First-principles data

Formula; Symmetry; System; Method; Result
F2 Fe1 O2 Sb1; C2/c; 600 K; r²SCAN+U; "phonon thermal conductivity along the a axis 4.0 W/mK; phonon thermal conductivity along b 2.4 W/mK; κph ∥ c 3.4 W/mK"
Cs1 Gd1 Te3 Zn1; Cmcm; 300 K; r²SCAN+rVV10; "κ_lat 1.1 W/mK; isotopically pure κph 1.1 W/mK; lattice thermal conductivity at a grain size of 100 nm 0.87 W/mK; lattice thermal diffusivity (D_lat) 0.94 mm²/s; heat capacity at constant volume (Cv) 1.13 MJ/(m³ K); anharmonic phonon linewidth as a percentage of phonon frequency (weighted by heat capacity) 2.4"
BaLaAgTe2Se; Cmcm; at 300 K; r²SCAN+rVV10; "phonon thermal conductivity along the a axis 2.2 W/mK; phonon thermal conductivity along b 1.4 W/mK; κph ∥ c 1.6 W/mK"
Li3 O4 Sb1; P2/c; 300 K; DFT-r2SCAN; "κ_lat 4.5 W/mK; isotopically pure κph 4.5 W/mK; lattice thermal conductivity at a grain size of 100 nm 3.2 W/mK; lattice thermal diffusivity (D_lat) 1.4 mm²/s; heat capacity at constant volume (Cv) 3.29 MJ/(m³ K); anharmonic phonon linewidth as a percentage of phonon frequency (weighted by heat capacity) 4.0"
Al2 As4 Ba2 Sr1; C2/m; 300 K; r²SCAN+rVV10; "phonon thermal conductivity along the a axis 2.0 W/mK; phonon thermal conductivity along b 4.0 W/mK; κph ∥ c 1.8 W/mK"
Ba2 K3 S6 U1; C2/m; 300 K; r²SCAN+rVV10; "phonon thermal conductivity along the a axis 2.1 W/mK; phonon thermal conductivity along b 1.8 W/mK; κph ∥ c 1.3 W/mK"
BaSrMgAs2; Cmc21; at 600 K; r²SCAN+rVV10; "phonon thermal conductivity along the a axis 1.6 W/mK; phonon thermal conductivity along b 0.94 W/mK; κph ∥ c 1.3 W/mK"
Bi1 Fe1 In2 O6; R3; 300 K; r²SCAN+U; "phonon thermal conductivity along the a axis 4.3 W/mK; phonon thermal conductivity along b 4.3 W/mK; κph ∥ c 3.9 W/mK"